Calculated properties

Cr on Si's site at the C core of the basal 90° Shockley partial in SiC (P63mc) (4H polytype, Burgers vector 1/3⟨1-100⟩, line along ⟨11-20⟩, glide plane (0001), core structure: glide set, with the single-period reconstruction, one defect per 12.3 Å of line) was studied in r²SCAN, where its distance from Cr to its nearest atom (in the bulk, charge 0) equals 1.95 Å, its Löwdin charge of Cr (in the bulk, charge 0) equals 1.12 e, its Hirshfeld moment of Cr (in the bulk, charge 0) equals 1.94 μB and its relaxation volume (in the bulk, charge 0) equals 3.0 Å³. Sodium diffusion by exchange with a vacancy in Pd2Si (P-62m) (on Pd's site, paired with a vacancy of Pd) was studied in r²SCAN (remark: not checked against measurements), where its solute-vacancy binding energy (positive if they attract) equals 0.05 eV. The copper interstitial in Si (charge 0, spin 1/2, about Td symmetry, nucleus: Si with 4 Si at 2.36 to 2.39 Å and 1 Cu at 2.71 Å, 2.71 Å from the atom with the most spin, mean of 6 alike) was studied in HSE (remark: probably depends on the cell's size; the isotropic part lacks core polarization), where its isotropic ²⁹Si hyperfine coupling a equals -21.5 MHz and its axial ²⁹Si hyperfine coupling b (A∥ = a + 2b) equals -0.27 MHz. The reaction O-H* + O-SnMe3* → (O)2SnMe2* + CH4 (later ligand exchange; following O-H* + SnMe4 → O-SnMe3* + CH4; the grafted Sn is bonded to one O of the surface) on non-crystalline SiO2 bearing 4.1 surface OH groups per nm² (1.45 nm² cell) was studied in rev-vdW-DF2//r2SCAN+rVV10 (remark: r2SCAN+rVV10 missed its lab check on barriers; may be largely strain; one patch of a glass that a learned potential made), where its activation barrier equals 1.39 eV and its reverse barrier (from the adsorbed products) equals 1.80 eV. Within r²SCAN, an O atom (bonded to 1 Ga and 3 Zn at 1.84 to 2.20 Å) in amorphous In-Ga-Zn-O (In:Ga:Zn = 2:1:3) (defect-free, quenched sample 5) (remark: such values missed their lab check; a learned potential made the glass; the sign means little, as η is near 1) is found to have a quadrupole coupling C_Q of ¹⁷O of 1.76 MHz and a field-gradient asymmetry η of 0.99. Within r2SCAN on rescaled PBEsol geometries, a free-standing 3.96 nm thick (0001) film of Co (P63/mmc) (20 atomic layers) is found to have a density of states at the Fermi level of 0.746 states/(eV atom). Within RPBE on rescaled r2SCAN geometries, a free-standing 1.05 nm diameter [100] nanowire of Al3Hf (I4/mmm) (D022 structure, 20 atoms per repeat, as Al15Hf5, 300 K, current along the wire) (remark: not checked against measurements; partly reconstructed from the ideal cut) is found to have a ballistic conductance of 7.22 G₀, a ballistic conductance per cross-sectional area of 0.628 ×10¹⁵ S/m², a ratio to the bulk's ballistic conductance per area of 1.23 and a ratio to the bulk's conductivity (at the same constant relaxation time) of 0.816. the gas-phase dissociative ionization e⁻ + Hf(vinyl)(NMe2)3 → Hf(vinyl)(NMe2)2 + NMe2⁺ (rearranged) + 2 e⁻ was studied in B2GP-PLYP-D3(BJ)//ωB97X-D3(BJ) (remark: not checked against measurements), where its thermochemical threshold energy at 0 K equals 10.01 eV. Gallium-site palladium in GaP (net spin 2 μB at charge -1 and 1 μB at charge -2) was studied in HSE (remark: the spin is unsure; from an extrapolated curve; such barriers missed their lab check, and real ones can be far lower), where its classical capture barrier from the configuration-coordinate curves (electron capture at charge -1) equals 0.70 eV and its classical capture barrier from the configuration-coordinate curves (hole capture at charge -2) equals 2.11 eV. Within LAK on r2SCAN geometries, an O atom (bonded to 3 Ga; 1.70 Å from the defect) at interstitial H (charge +1; as a hydroxyl; nearest metals Ga at 2.4 Å, Ga at 2.4 Å, Ga at 2.5 Å, Ga at 2.5 Å and Ga at 2.6 Å) in amorphous Ga2O3 (remark: such values missed their lab check; a learned potential made the glass) is found to have a quadrupole coupling C_Q of ¹⁷O of 4.44 MHz. Within RPBE on rescaled r2SCAN geometries, a free-standing 0.45 nm thick (100) film of TaC (Fm-3m) (2 atomic layers, 300 K, current along [011]) (remark: not checked against measurements) is found to have a ballistic conductance per width (Fermi level shifted by -0.2 eV) of 5.76 G₀/nm, a ballistic conductance per width (Fermi level shifted by -0.1 eV) of 5.83 G₀/nm, a ballistic conductance per width (Fermi level shifted by +0.1 eV) of 6.42 G₀/nm and a ballistic conductance per width (Fermi level shifted by +0.2 eV) of 6.58 G₀/nm. the reaction AlCl3* → AlCl2* + Cl* on Al-terminated θ-CuAl2(001) precovered with 2.2 hfac per nm² (1.83 nm² cell, hfac: hexafluoroacetylacetonate) was studied in rev-vdW-DF2 (remark: this method missed its lab check on clean surfaces' barriers; the layer rearranges into a lower form than its reference; the surface itself rearranges; counts from the reactant's rearranged layer; the search may have missed a lower arrangement of the layer), where its activation barrier from the adsorbed reactant equals 0.36 eV. Hafnium-site titanium in HfO2 (Pca21) (charge +1, spin 1/2, about C1 symmetry, nucleus: Ti with 7 O at 1.89 to 2.26 Å, part of the defect, 2.14 Å from the atom with the most spin) was studied in HSE (remark: transition-metal guests' couplings missed their lab check; a lower, rearranged state exists; much of the isotropic part may be the PAW potential's error; the electron may be partly the host's own; the orbital term is left out, and may be large), where its isotropic ⁴⁷Ti hyperfine coupling a equals 3.49 MHz. Within RPBE ΔSCF on r2SCAN+rVV10 geometries, a C atom (bonded to 3 F and C; one of 2 alike) of intact adsorbed hexafluoroacetylacetone (enol) on bare cubic TaN(100), distorted (coverage 0.65 per nm²) (remark: not checked against measurements; the thin slab distorts; the surface is metastable, as it has a lower form; the slab is probably too thin, so it may be 0.4 eV off) is found to have a core-level C 1s binding-energy shift (relative to C bonded to 3 F and C in gaseous Hhfac, a mean over 2 such atoms, after adding the adsorbate-free surface's work function) of -3.33 eV. Within HSE06 ΔSCF, a Si atom (bonded to 1 O at 1.63 Å and 3 N at 1.72 to 1.80 Å; bonded to the added O; 3.1 Å into the amorphous Si3N4 from the interface) at interstitial O (charge +1; spin moment 1 μB; 2.9 Å into the amorphous Si3N4 from the interface) in a stack of layer of SiO2 on top of Si3N4 (remark: atoms' shifts narrowly missed their lab check; one small model of the interface; the mean of any spin-split line; atoms move off their sites; the frozen core made Si's shifts 12% too large in test molecules) is found to have a core-level Si 2p binding-energy shift (relative to the mean line inside the amorphous Si3N4 without the defect) of 1.21 eV. Within HISS, N_O-H complex near the a-Al2O3/a-InGaZnO4 interface (6.6 Å into the amorphous InGaZnO4 from interface 2) (remark: one site in one model; a metastable level in HSE06; the glass itself may hold the carrier; includes a wider rearrangement of the stack; its depth differs with its charge; the same calculation in HSE06 missed its lab check) is found to have a transition level above valence band of amorphous InGaZnO4 (+2/+1) of 3.17 eV.